Computed values

Q: What does DFT-HSE06 give for a (100) slab of Pt4Ag5 in #139 (8.5 Å film)?
A: The theoretical band gap Eg is 0.00 eV.

Q: What does PBEsol+DMFT give for Ni5Ge in #65?
A: The theoretical band gap Eg is 0.00 eV.

Task: estimate the HSE12 result for NbW8 in I4/mmm.
Answer: theoretical band gap Eg 0.00 eV

Task: estimate the DFT-PBEsol result for the (11-20) surface of Ta2NbWC2 in P3m1 (6.2 Å film).
Answer: theoretical band gap Eg 0.00 eV

Task: estimate the DFT-HSE06 result for Cs3KAg2Sb2 in Pm.
Answer: theoretical band gap Eg 1.64 eV

Task: estimate the r2SCAN+D3(BJ)+SOC result for a (10-10) slab of Ti3Pd3Ge2Si in #189 (17.0 Å film).
Answer: theoretical band gap Eg 0.00 eV

Q: What does PBEsol+DMFT give for CoPt4Cu3 in #1?
A: The theoretical band gap Eg is 0.00 eV.

Task: estimate the DFT-HSE06 result for a (101) slab of Ca3La4 in #139 (3.7 Å film).
Answer: theoretical band gap Eg 0.00 eV

Q: What does B3LYP give for YAgSTe in #12?
A: The theoretical band gap Eg is 2.64 eV.

Task: estimate the DFT-HSE06 result for a (100) slab of MgPb2SSe2 in #44 (6.1 Å film).
Answer: theoretical band gap Eg 0.21 eV

Task: estimate the DFT-PBEsol result for a (100) slab of HfVO4 in #47 (7.7 Å film).
Answer: theoretical band gap Eg 0.00 eV

Task: estimate the DFT-r2SCAN result for ErAgSi in #189.
Answer: theoretical band gap Eg 0.00 eV

Task: estimate the DFT-PBEsol result for HfNiRu5Zn in #38.
Answer: theoretical band gap Eg 0.00 eV

Task: estimate the DFT-HSE06 result for a (010) slab of Mg2CuNiGe2 in #72 (6.2 Å film).
Answer: theoretical band gap Eg 0.00 eV

Q: What does vdW-DF-C09 give for a (101) slab of Zr4CoGa in #124 (4.1 Å film)?
A: The theoretical band gap Eg is 0.00 eV.

Task: estimate the DFT (LDA) result for Ca2LaYAg2Te6 in #12.
Answer: theoretical band gap Eg 0.87 eV